First-principles data

B2 CoFe [Pm-3m]
functional: r2SCAN+SOC
density of electronic states g(E) within roughly 0.4 eV on either side of the Fermi level: 0.429 states/eV per atom
maximum atom-resolved spin moment: 3.044 μB
maximum magnitude of the site-projected orbital moment: 0.061 μB
lab value: ordered moment = 2.9 μB (for Fe, ordered alloy, neutron diffraction and magnetometer)

Mo2CoNiSi2 [R3m]
functional: LDA
remark: doubtful: it includes the strain energy of another functional's geometry
ΔEf: -0.1 eV per atom

MgRuIn2 [Cmcm], Ag substituting for Ru, 1 in 6
functional: r2SCAN
ΔE_sub: 0.1 eV

Pb3Sn2SeTe4 [I4/mmm], (100) surface, 8.9 Å film
functional: PBEsol
E_vac − E_CBM: 4.1 eV